DFT results

r2SCAN+rVV10 gives P4Te3Se3 in Cm a density ρ of 4.91 g cm⁻³, a decomposition energy (negative if stable) of 156 meV atom⁻¹ and an energy of cohesion of 2.87 eV atom⁻¹. r2SCAN+rVV10 gives CaCd2Sb2 in P-3m1 a density ρ of 5.94 g cm⁻³, a decomposition energy (negative if stable) of -56 meV atom⁻¹ and an energy of cohesion of 2.67 eV atom⁻¹. r2SCAN+rVV10 gives ZnGa₃ON₃ in #1 a density ρ of 6.04 g cm⁻³, a decomposition energy (negative if stable) of 32 meV atom⁻¹ and an energy of cohesion of 4.43 eV atom⁻¹. DFT (r2SCAN) predicts that In₅As₃Se₃ in #25 has a density ρ of 5.27 g cm⁻³, a decomposition energy (negative if stable) of 10 meV atom⁻¹ and an energy of cohesion of 3.08 eV atom⁻¹. r2SCAN+rVV10 gives Li2RhCu in Pmmm a density ρ of 6.03 g cm⁻³, a decomposition energy (negative if stable) of 27 meV atom⁻¹, an energy of cohesion of 3.36 eV atom⁻¹ and a DOS at EF of 0.36 per eV per atom. DFT (r2SCAN) gives AgBe₁₅Ge₁₆P₃₂ in #81 a density ρ of 3.51 g cm⁻³, a decomposition energy (negative if stable) of 21 meV atom⁻¹, an energy of cohesion of 3.90 eV atom⁻¹ and a DOS at EF of 0.17 per eV per atom. r2SCAN+rVV10 gives ZrNbSe₄ in #10 a density ρ of 5.84 g cm⁻³, a decomposition energy (negative if stable) of 59 meV atom⁻¹, an energy of cohesion of 5.14 eV atom⁻¹ and a DOS at EF of 0.41 per eV per atom. r2SCAN+rVV10 gives calcium hydride iodide (CaHI) in #129 a density ρ of 3.96 g cm⁻³, a decomposition energy (negative if stable) of -31 meV atom⁻¹ and an energy of cohesion of 3.30 eV atom⁻¹. Experiment gives it a density of 3.65 g/cm³ (PbClF type, 298 K). B3LYP gives Zn₁₆O₁₅Te in #8 a density ρ of 5.64 g cm⁻³ and a decomposition energy (negative if stable) of 82 meV atom⁻¹. DFT (r2SCAN) predicts that Ag₂ZnGeTe₄ in #82 has a density ρ of 5.87 g cm⁻³, a decomposition energy (negative if stable) of -11 meV atom⁻¹ and an energy of cohesion of 2.74 eV atom⁻¹. DFT (r2SCAN) predicts that La₅Tl₂Bi₂ in #64 has a density ρ of 8.08 g cm⁻³, a decomposition energy (negative if stable) of -5 meV atom⁻¹, an energy of cohesion of 4.02 eV atom⁻¹ and a DOS at EF of 0.65 per eV per atom. DFT (r2SCAN) predicts that AcPt₃ in #194 has a density ρ of 16.74 g cm⁻³, a decomposition energy (negative if stable) of 23 meV atom⁻¹, an energy of cohesion of 6.11 eV atom⁻¹ and a DOS at EF of 0.60 per eV per atom. r2SCAN+rVV10 predicts that indium fluoride (InF₃) in #167 (spin polarization neglected) has a density ρ of 5.11 g cm⁻³ and an energy of cohesion of 4.16 eV atom⁻¹. When InF3 (R-3c) is measured, the cohesive energy is 4.31 eV per atom (heats of formation). When InF3 (hexagonal, R-3c) is measured, the density is 4.39 g/cm³ (298 K). DFT (r2SCAN) gives ScNi in #221 a density ρ of 5.53 g cm⁻³, a decomposition energy (negative if stable) of -47 meV atom⁻¹, an energy of cohesion of 4.79 eV atom⁻¹ and a DOS at EF of 0.65 per eV per atom. DFT (r2SCAN) gives Ba₂PrTaO₆ in #148 a density ρ of 7.17 g cm⁻³ and a decomposition energy (negative if stable) of -38 meV atom⁻¹. DFT (r2SCAN) predicts that BaAl2O4 in P6322 has a density ρ of 4.07 g cm⁻³, a decomposition energy (negative if stable) of -20 meV atom⁻¹ and an energy of cohesion of 6.26 eV atom⁻¹. In experiments on BaAl2O4 (P63), the density is 3.99 g/cm³.